First-principles data

1. LiMgOF (P4/mmm, tetragonal): HSEsol formation energy -2.93 eV/atom
2. CuSe2O6 (Cc): r2SCAN+U+rVV10 formation energy -0.72 eV/atom
3. Ca8PbCu7F32 (Cmmm, orthorhombic): HSE06 formation energy -3.00 eV/atom
4. ordered Ba0.5Sr0.5Ru2As2 (P4/mmm, tetragonal): r2SCAN formation energy -0.79 eV/atom
5. CrTe2 (chromium ditelluride) (P3m1, trigonal): r2SCAN+rVV10 formation energy -0.33 eV/atom
6. W7As2 (I4/mmm, tetragonal): r2SCAN formation energy 0.07 eV/atom
7. MoO3 (molybdic oxide) (P31c, trigonal): r2SCAN+U formation energy -1.86 eV/atom [lab value: MoO3 (Pnma): formation enthalpy = -770 kJ/mol (298 K)]
8. Cu16Cd7AlSn7MoTe24Se8 (Cm, monoclinic): r2SCAN+rVV10 formation energy -0.26 eV/atom
9. AuIn15Sn16O56 (R-3m, rhombohedral): r2SCAN formation energy -1.69 eV/atom
10. V3W13SnAs (I4mm, tetragonal): r2SCAN formation energy -0.05 eV/atom
11. Zr8B6N4Te (P-6m2, hexagonal): r2SCAN formation energy -1.36 eV/atom
12. CdBeSe2 (I-42d, tetragonal): r2SCAN+rVV10 formation energy -0.81 eV/atom
13. Ru11TcO47Br (P1, triclinic): optB86b-vdW formation energy -0.79 eV/atom
14. Rh2PtSnBi2 (P63/mmc, hexagonal): r2SCAN+rVV10 formation energy -0.30 eV/atom
15. CaSc2ThHfN5 (Cm, monoclinic): r2SCAN formation energy -1.85 eV/atom
16. AcI3 (actinium triiodide) (P21/m, monoclinic): r2SCAN+rVV10 formation energy -1.81 eV/atom
17. CuMn14S14At (I-4): HSE06 formation energy -1.11 eV/atom
18. KOH (Cmcm): r2SCAN formation energy -1.42 eV/atom [lab value: KOH (crII): formation enthalpy = -424.58 kJ/mol (298.15 K)]
19. SnVO4 (Cmmm, orthorhombic): HSE06 formation energy -2.10 eV/atom
20. PbCd2S3 (Pmn21, orthorhombic): r2SCAN+rVV10 formation energy -0.69 eV/atom
21. Hg3Ge17 (Fd-3m, cubic): r2SCAN+rVV10 formation energy 0.04 eV/atom
22. MgAs2O4 (P42/mbc, tetragonal): r2SCAN formation energy -1.82 eV/atom
23. Cu6GeSi2S9 (P1): r2SCAN formation energy -0.51 eV/atom
24. CaSnAs2 (R-3m, rhombohedral): r2SCAN+rVV10 formation energy -0.60 eV/atom